Calculated properties

## GeF₄ adsorbed on the hydroxylated α-Al₂O₃ (0001) surface (15.3 bridging OH nm⁻²), 0.73 intact molecules per nm²
ωB97M-V//r2SCAN+rVV10 results
remark: not checked against measurements
adsorption energy E_ads (negative = exothermic): -1.38 eV

## a-InGaZnO (In:Ga:Zn = 4:2:3), O atom (neighbours Zn at 2.05 Å (which has 4 O), In at 2.14 Å (5 O), In at 2.17 Å (6 O), In at 2.27 Å (5 O); 2.54 Å from the defect) at an O vacancy (charge 0; the missing O was bonded to 3 In and 1 Zn; nearest metals In at 1.7 Å, In at 2.1 Å, Zn at 2.4 Å, In at 2.7 Å and Zn at 3.1 Å), convolved with a 1 eV broadening function, energies calibrated on the observed peak of ZnO
r2SCAN with a full core hole results
remark: such values missed their lab check; a learned potential made the glass; it may ionize in a larger cell
leading-edge position of the O K-edge XAS at σ_abs = 0.25 Mb: 531.33 eV
O K-edge XAS centroid (528–548 eV): 538.30 eV
position of the 1st of 3 absorption peaks at the O K edge: 533.3 eV
hν at the 2nd of 3 O K-edge absorption maxima: 539.0 eV
O K-edge XANES peak position (peak 3 of 3): 541.9 eV

## bond cleavage in TaNCl₂* yielding TaNCl* + Cl* on ε-TaN(101̄1) terminated by N atoms
RPBE//rev-vdW-DF2 results
remark: no saddle, as the path falls straight to the products
energy barrier of the proposed pathway from the adsorbed reactant: 0.43 eV

## the reaction SiH3Cl* → SiH2Cl* + H* on Si-terminated TaSi2(10-12)
harmonic transition-state theory on r2SCAN+rVV10//rev-vdW-DF2 results
remark: the same calculation in rev-vdW-DF2 missed its lab check on barriers; it probably has a faster way to split
log10 of the forward rate constant in s⁻¹ at 200 °C: 13.0
log10 of the forward rate constant in s⁻¹ at 300 °C: 13.0
log10 of the forward rate constant in s⁻¹ at 400 °C: 13.1
lg(k_rev/s⁻¹) at 300 °C, site-normalised, unit coverages: 8.6
log10 γ at 300 °C, γ = reaction probability per gas-surface collision: 0.0

## the aqueous equilibrium [Pt(OH)2(H2O)4]²⁺ ⇌ [Pt(OH)3(H2O)3]⁺ + H⁺
PBE0-D3(BJ)/SMD//B3LYP-D4 with no outer waters and a literature proton hydration energy results
remark: the same calculation in ωB97M-V/SMD missed its lab check; the method's mean absolute error on like measurements is 4.1 log units
negative base-10 logarithm of the acid dissociation constant at 25 °C: -6.7

## reaction cyclo[CH(SiCl2)CHCHCHCH]* → cyclo[CH(SiCl)CHCHCHCH]* + Cl* on Si-terminated ZrSi2(021) (axes c < a < b)
r2SCAN+rVV10//rev-vdW-DF2 results
remark: not checked against measurements
ΔE_rxn (species adsorbed separately): -0.67 eV

## N₂H₄ on clean Mo(110), 0.89 intact molecules per nm²
rev-vdW-DF2 results
shortest N_ads–Mo_surf bond distance: 2.29 Å

## gas-phase dissociation B(OiPr)3⁺ (rearranged) → B(OiPr)2 + OiPr⁺ (rearranged)
ωB97M-V//ωB97X-D3(BJ) results
remark: not checked against measurements
energy of dissociation at 0 K: 2.67 eV

## amorphous InGaZnO4 (cooled at 270 K/ps), O atom (bonded to 2 In and 1 Ga; 3.56 Å from the defect) at interstitial H (charge -1; as H on metal; nearest metals Zn at 1.6 Å, In at 1.8 Å, Ga at 2.5 Å, Zn at 3.0 Å and In at 3.2 Å)
r2SCAN results
remark: such values missed their lab check; a learned potential made the glass; usually not the lowest form at this charge
oxygen-17 quadrupolar coupling C_Q: 4.14 MHz
electric field gradient asymmetry parameter: 0.71

## Ru (space group Fm3̄m), Ir on Ru's site at the intrinsic stacking fault on (111)
r2SCAN (VASP) results
remark: not checked against measurements
E_seg at the site nearest the fault plane, negative for binding: 0.182 eV
minimum segregation energy among sites near the fault, negative if attractive: -0.001 eV

## the gas-phase ion-pair formation e⁻ + Rh(EtCp)(C2H4) → Rh(EtCp)⁻ + C2H4⁺ + e⁻
B2GP-PLYP-D3(BJ)//ωB97X-D3(BJ) results
remark: not checked against measurements
thermodynamic threshold energy at 0 K: 11.92 eV

## reactant complex of the gas-phase reaction Hf(N(CH3)2)3Cp + Si(OH)(NH2)3 → Hf(OSi(NH2)3)(N(CH3)2)2Cp + HN(CH3)2, singlet; second reactant: a molecular model of a silanol on nitride; surface modeled: silicon nitride
ωB97M-V//ωB97X-D3(BJ) results
remark: not checked against measurements
enthalpy at 298 K with respect to the infinitely separated reactants: -40.4 kJ mol⁻¹

## hydroxylated wurtzite ZnO(0001) with 5.6×10¹⁴ cm⁻² bridging OH groups, reaction O-ZnEt* + H2O → O-Zn(OH)* + C2H6 (co-reactant's ligand exchange; following O-H* + ZnEt2 → O-ZnEt* + C2H6; the grafted Zn is bonded to one O and one OH of the surface), cell cross-section 1.08 nm² parallel to the surface
ωB97M-V//r2SCAN+rVV10 results
remark: r2SCAN+rVV10 missed its lab check on barriers; the barrier may be largely the molecule's release from another site; the polar slab has an unscreened field
activation barrier from the adsorbed state: 1.19 eV
transition state energy with respect to the isolated reactants: 0.06 eV
reverse barrier from the adsorbed products: 1.38 eV

## surface-hydroxylated m-HfO₂(1̄11) (2.3 OH_t and 2.3 OH_br per nm²), C atom (in C4H12NSi; bonded to 3 H and Si; one of 2 alike) of the adsorbed product of the step O-H* + SiMe2(NMe2)2 → O-SiMe2(NMe2)* + HNMe2, areal coverage of 0.76 per square nanometer
HSE06 ΔSCF on r2SCAN+rVV10 geometries results
remark: its lab check passed, but had no case like this; the product may have lower forms
binding energy Eb of the carbon 1s level with respect to the vacuum level of the surface without adsorbates (calibrated to one measured line): 289.38 eV

## Al(CH₃)F₂ on Al-terminated Al₃Ta(110)
rev-vdW-DF2 results
ΔZPE_ads: 0 eV
adsorbate net charge from Bader charge analysis: -0.82 e
adsorbate-induced work function change, one adsorbate per 1.4 nm²: 0.20 eV
wavenumber of the stiffest harmonic adsorbate mode: 2994 cm^-1

## gaseous YCp3, name: tris(cyclopentadienyl)yttrium
B2GP-PLYP-D3(BJ)//ωB97X-D3(BJ) results
remark: not checked against measurements
first vertical ionization energy: 7.02 eV
IE_ad: 6.92 eV

## diamond cubic Si (space group Fd3̄m), In–vacancy pair (In_Si–V_Si), charge 0, spin 1/2, about C2h symmetry, nucleus: Si with 3 Si at 2.35 to 2.38 Å and 1 In at 2.86 Å, with the most spin, mean of 2 alike
r2SCAN on HSE06 geometries results
remark: sensitive to the k-mesh
Voronoi atomic spin population ρ: 0.187 electrons

## Ni cluster with 6 atoms on Ag(111), most stable horizontal arrangement
r2SCAN+rVV10 results
shortest Ni-Ni internuclear distance in the cluster: 2.33 Å
shortest distance to a surface Ag atom: 2.54 Å
qB(cluster): 0.28 e
net spin magnetization of the cluster by Hirshfeld partitioning: 6.0 μB
adhesion energy relative to the free cluster frozen in its supported geometry (positive = bound): 7.94 eV

## α-quartz SiO₂ (space group P3₂21), P atom occupying an O lattice site (P_O), total magnetization (μB): 1 for q = +4, 0 for q = +3, metastable minimum for q = +4
DD-r2SCAN results
remark: it has rearranged away from the named sites; one charge is never the lowest (negative U); an unsure charge correction
generalized coordinate change ΔQ, charge states +4/+3: 14.43 amu^½ Å
largest single-atom relaxation between charge states +4 and +3: 1.24 Å

## β-Ga₂O₃, C-Cl pair (C_O–Cl_O), charge -1, on the O site with 4 Ga at 1.87 to 2.07 Å and the O site with 3 Ga at 1.84 to 1.94 Å, atom: Cl with 3 Ga at 2.20 to 2.50 Å and 2 O at 2.79 Å, part of the defect
r2SCAN ΔSCF results
remark: such values missed their lab check, which had only other elements
Cl 2p core-level binding energy shift relative to substitutional Cl on the O site in charge state +1: -1.27 eV
Cl 2p initial-state CLS vs. Cl_O (q = +1): -1.24 eV
core-hole screening contribution to the Cl 2p binding-energy shift with respect to substitutional Cl_O with charge +1: -0.03 eV

## gaseous ZnCl(NiPr2), name: chloro(diisopropylamido)zinc
binary-encounter-Bethe (BEB) theory on Hartree-Fock orbitals with an ωB97M-V threshold results
remark: not checked against measurements
total ionisation cross section σ_ion for 50 eV electrons: 21.6 Å²
total ionisation cross section σ_ion for 70 eV electrons: 23.1 Å²
total ionisation cross section σ_ion for 100 eV electrons: 22.7 Å²
total ionisation cross section σ_ion for 200 eV electrons: 18.4 Å²
total ionisation cross section σ_ion for 500 eV electrons: 11.1 Å²
total ionisation cross section σ_ion for 1000 eV electrons: 6.86 Å²

## a-InGaO (In:Ga = 3:1), O atom (bonded to 3 In and 1 Ga; 3.57 Å from the defect) at interstitial H (charge +1; as a hydroxyl; nearest metals In at 2.6 Å, In at 2.7 Å, In at 2.8 Å, Ga at 2.9 Å and In at 3.5 Å)
LAK on r2SCAN geometries results
remark: such values missed their lab check; a learned potential made the glass; the sign means little, as η is near 1
oxygen-17 quadrupolar coupling C_Q: -2.28 MHz

## Si-N bond-breaking reaction in wet etching of silicon nitride (modeled as a Si(NHSiH₃)₂(OH)-NHSiH₃ cluster) by aqueous OH⁻ with N(CH₃)₄⁺, associative reaction path, 1 M etchant as a preformed complex, 3 added explicit waters
ωB97M-V/C-PCM//B3LYP-D4 results
remark: this method missed its lab check
Gibbs free energy of the reactant complex relative to the separated reactants at 25 °C: -18.8 kJ mol⁻¹
ΔG‡(TS1) vs. separated reactants (Si–O formation, 25 °C): 32.7 kJ mol⁻¹
Gibbs free energy at 25 °C of adduct intermediate Int1 referenced to the infinitely separated reactants: 4.9 kJ mol⁻¹
relative free energy of the second transition structure (H transfer) at 25 °C, with the sum of the isolated reactants set to zero: 44.5 kJ mol⁻¹
Gibbs free energy of the second intermediate (adduct) relative to the separated reactants at 25 °C: 40.3 kJ mol⁻¹
relative free energy of the product complex (PC) at 25 °C, with the sum of the isolated reactants set to zero: -45.2 kJ mol⁻¹

## gas-phase abstraction Cu(iPr-amd) + CH3 → Cu(CH3CH(CH3)NC(CH3)NC(CH3)CH3) + CH4, iPr-amd: N,N'-diisopropylacetamidinate
ωB97X-D3(BJ) results
q_Hirshfeld(Cu) in product 1: 0.34 e
length of the newly formed C–H bond in the second product: 1.10 Å
second-product Mayer bond order for the newly created C–H bond: 1.00
q(C) (Hirshfeld, second product): -0.17 e